[r2SCAN meta-GGA] Ba4WN4 (C2/c, No. 15): total magnetic moment per atom = 0.0 μB/atom
[r2SCAN meta-GGA] Ti13Ta2NbN16 (P4/mmm, No. 123): total magnetic moment per atom = 0.0 μB/atom